PBEsol run on Al2AsSb (Cmmm, No. 65) finished: arithmetic mean of the Voigt and Reuss shear moduli = 20.55 GPa, Hill-averaged Young's modulus = 54.97 GPa, νH = 0.337, empirical Vickers hardness estimate = 3.103 GPa, speed of sound (longitudinal, polycrystalline) = 4.678 km s⁻¹, polycrystalline shear wave velocity = 2.318 km s⁻¹
PET-OMAD-S (machine-learned potential) run on AgGaMgPt (F-43m, No. 216) finished: arithmetic mean of the Voigt and Reuss shear moduli = 26.67 GPa, Hill-averaged Young's modulus = 74.31 GPa, elastic stiffness c11 = 125.6 GPa, elastic stiffness c12 = 111.2 GPa, elastic stiffness c44 = 58.61 GPa, νH = 0.393
PBEsol run on In5P4Sb (Imm2) finished: arithmetic mean of the Voigt and Reuss shear moduli = 29.12 GPa, Hill-averaged Young's modulus = 75.21 GPa, νH = 0.291, empirical Vickers hardness estimate = 4.397 GPa, speed of sound (longitudinal, polycrystalline) = 4.431 km s⁻¹, polycrystalline shear wave velocity = 2.405 km s⁻¹
r²SCAN+rVV10 run on NaLiMn2Cl6 (R3) finished: arithmetic mean of the Voigt and Reuss shear moduli = 14.85 GPa, Hill-averaged Young's modulus = 39.07 GPa, maximum zone-centre phonon frequency ω_max of the modelled cell = 260.9 cm^-1, max. atomic spin moment ms = 4.564 Bohr magnetons, orbital moment of the most magnetic element = 0.001 Bohr magnetons, ΔH_mix relative to NaMnCl3 (R-3) and LiMnCl3 (R-3) = 4.224 meV atom⁻¹
MACE-MPA-0 (machine-learned potential) run on CrIr5 (Amm2) finished: arithmetic mean of the Voigt and Reuss shear moduli = 172.2 GPa, Hill-averaged Young's modulus = 444.0 GPa, maximum zone-centre phonon frequency ω_max of the modelled cell = 260.3 cm^-1, νH = 0.289, speed of sound (longitudinal, polycrystalline) = 5.392 km s⁻¹, polycrystalline shear wave velocity = 2.935 km s⁻¹
PBEsol run on HgSSeZn (Cm, No. 8) finished: arithmetic mean of the Voigt and Reuss shear moduli = 19.95 GPa, Hill-averaged Young's modulus = 53.96 GPa, νH = 0.352, speed of sound (longitudinal, polycrystalline) = 3.647 km s⁻¹, polycrystalline shear wave velocity = 1.741 km s⁻¹, Debye temperature derived from elastic moduli = 202.7 K
HSE06 run on Ag2Al2STe3 (C2, No. 5) finished: arithmetic mean of the Voigt and Reuss shear moduli = 18.45 GPa, Hill-averaged Young's modulus = 49.04 GPa, νH = 0.329, speed of sound (longitudinal, polycrystalline) = 3.788 km s⁻¹, polycrystalline shear wave velocity = 1.912 km s⁻¹, Debye temperature derived from elastic moduli = 209.8 K
PBEsol run on Mg3Se2Te (Cc, No. 9) finished: arithmetic mean of the Voigt and Reuss shear moduli = 13.73 GPa, Hill-averaged Young's modulus = 37.25 GPa, νH = 0.357, speed of sound (longitudinal, polycrystalline) = 4.196 km s⁻¹, polycrystalline shear wave velocity = 1.981 km s⁻¹
MACE-MPA-0 (machine-learned potential) run on AsNi10PV2 (I4/mmm, No. 139) finished: arithmetic mean of the Voigt and Reuss shear moduli = 76.00 GPa, Hill-averaged Young's modulus = 201.4 GPa, maximum zone-centre phonon frequency ω_max of the modelled cell = 356.1 cm^-1, ΔH_mix relative to VNi5As (P4/mmm) and VNi5P (P4/mmm) = 9.611 meV atom⁻¹, νH = 0.325, speed of sound (longitudinal, polycrystalline) = 6.103 km s⁻¹
SevenNet-0 (machine-learned potential) run on beta-NaS (P63/mmc) finished: arithmetic mean of the Voigt and Reuss shear moduli = 10.90 GPa, Hill-averaged Young's modulus = 28.10 GPa, elastic stiffness c11 = 44.26 GPa, elastic stiffness c12 = 21.53 GPa, elastic stiffness c13 = 12.57 GPa, elastic stiffness c33 = 27.16 GPa
MACE-MPA-0 (machine-learned potential) run on Ag4Zn (C2/m) finished: arithmetic mean of the Voigt and Reuss shear moduli = 19.82 GPa, Hill-averaged Young's modulus = 54.90 GPa, νH = 0.385, speed of sound (longitudinal, polycrystalline) = 3.338 km s⁻¹, polycrystalline shear wave velocity = 1.444 km s⁻¹, Debye temperature derived from elastic moduli = 187.6 K
PET-OMat-S (machine-learned potential) run on Cu2LaSi2Y (P-3m1, No. 164) finished: arithmetic mean of the Voigt and Reuss shear moduli = 52.59 GPa, Hill-averaged Young's modulus = 131.4 GPa, elastic stiffness c11 = 180.3 GPa, elastic stiffness c12 = 52.89 GPa, elastic stiffness c13 = 59.78 GPa, elastic stiffness c33 = 104.4 GPa
r²SCAN run on Cs2NaYCl6 (Fm-3m) finished: arithmetic mean of the Voigt and Reuss shear moduli = 12.93 GPa, Hill-averaged Young's modulus = 32.50 GPa, elastic stiffness c11 = 45.26 GPa, elastic stiffness c12 = 10.82 GPa, elastic stiffness c44 = 10.65 GPa, νH = 0.257
SevenNet-l3i5 (machine-learned potential) run on La2N2Pd (I4/mmm, No. 139) finished: arithmetic mean of the Voigt and Reuss shear moduli = 45.52 GPa, Hill-averaged Young's modulus = 120.7 GPa, elastic stiffness c11 = 178.7 GPa, elastic stiffness c12 = 91.89 GPa, elastic stiffness c13 = 57.58 GPa, elastic stiffness c33 = 274.8 GPa
PET-MAD-S 1.6 (machine-learned potential) run on F7In2K (Cmmm, No. 65) finished: arithmetic mean of the Voigt and Reuss shear moduli = 30.80 GPa, Hill-averaged Young's modulus = 81.61 GPa, maximum zone-centre phonon frequency ω_max of the modelled cell = 548.2 cm^-1, νH = 0.325, speed of sound (longitudinal, polycrystalline) = 5.161 km s⁻¹, polycrystalline shear wave velocity = 2.628 km s⁻¹
SevenNet-0 (machine-learned potential) run on Na2Ni2S4Ti (C2/m, No. 12) finished: arithmetic mean of the Voigt and Reuss shear moduli = 15.65 GPa, Hill-averaged Young's modulus = 42.35 GPa, νH = 0.353, speed of sound (longitudinal, polycrystalline) = 4.306 km s⁻¹, polycrystalline shear wave velocity = 2.053 km s⁻¹, Debye temperature derived from elastic moduli = 268.1 K
SevenNet-0 (machine-learned potential) run on In4Mg5Pd4 (I4/m, No. 87) finished: arithmetic mean of the Voigt and Reuss shear moduli = 8.99 GPa, Hill-averaged Young's modulus = 25.50 GPa, elastic stiffness c11 = 70.04 GPa, elastic stiffness c12 = 52.81 GPa, elastic stiffness c13 = 53.13 GPa, elastic stiffness c33 = 49.62 GPa
PBEsol run on Np4O3S (Pm-3m, No. 221) finished: arithmetic mean of the Voigt and Reuss shear moduli = 90.99 GPa, Hill-averaged Young's modulus = 230.0 GPa, maximum zone-centre phonon frequency ω_max of the modelled cell = 447.9 cm^-1, max. atomic spin moment ms = 3.158 Bohr magnetons, ΔH_mix relative to NpS (Fm-3m) and NpO (Fm-3m) = 167.6 meV atom⁻¹, νH = 0.264
r²SCAN run on CsVN2 (Fd-3m) finished: arithmetic mean of the Voigt and Reuss shear moduli = 49.68 GPa, Hill-averaged Young's modulus = 130.4 GPa, νH = 0.312, speed of sound (longitudinal, polycrystalline) = 6.110 km s⁻¹, polycrystalline shear wave velocity = 3.194 km s⁻¹, Debye temperature derived from elastic moduli = 405.4 K
MACE-MPA-0 (machine-learned potential) run on CaO3SrY (C2/m, No. 12) finished: arithmetic mean of the Voigt and Reuss shear moduli = 59.34 GPa, Hill-averaged Young's modulus = 145.2 GPa, maximum zone-centre phonon frequency ω_max of the modelled cell = 359.8 cm^-1, ΔH_mix relative to Ca2YO3 (P-3m1) and Sr2YO3 (P-3m1) = 12.22 meV atom⁻¹, νH = 0.223, speed of sound (longitudinal, polycrystalline) = 5.972 km s⁻¹
PET-OMat-S (machine-learned potential) run on Mg3Sc4Ru (P4/mmm) finished: arithmetic mean of the Voigt and Reuss shear moduli = 31.00 GPa, Hill-averaged Young's modulus = 78.77 GPa, elastic stiffness c11 = 120.6 GPa, elastic stiffness c12 = 23.56 GPa, elastic stiffness c13 = 45.21 GPa, elastic stiffness c33 = 61.53 GPa
EAM (force field) run on AgCu3Ni (R3m, No. 160) finished: arithmetic mean of the Voigt and Reuss shear moduli = 28.36 GPa, Hill-averaged Young's modulus = 78.78 GPa, elastic stiffness c11 = 157.9 GPa, elastic stiffness c12 = 93.00 GPa, elastic stiffness c13 = 87.24 GPa, elastic stiffness c33 = 220.5 GPa
PET-MAD-S 1.6 (machine-learned potential) run on Ag2S2Sr (P-3m1, No. 164) finished: arithmetic mean of the Voigt and Reuss shear moduli = 21.71 GPa, Hill-averaged Young's modulus = 57.72 GPa, elastic stiffness c11 = 91.53 GPa, elastic stiffness c12 = 41.26 GPa, elastic stiffness c13 = 39.65 GPa, elastic stiffness c33 = 83.62 GPa
PET-OMAD-S (machine-learned potential) run on AgCu3Ge2S6 (P1, No. 1) finished: arithmetic mean of the Voigt and Reuss shear moduli = 24.46 GPa, Hill-averaged Young's modulus = 66.38 GPa, maximum zone-centre phonon frequency ω_max of the modelled cell = 396.0 cm^-1, ΔH_mix relative to Cu2GeS3 (Imm2) and Ag2GeS3 (Imm2) = 7.099 meV atom⁻¹, νH = 0.357, speed of sound (longitudinal, polycrystalline) = 4.841 km s⁻¹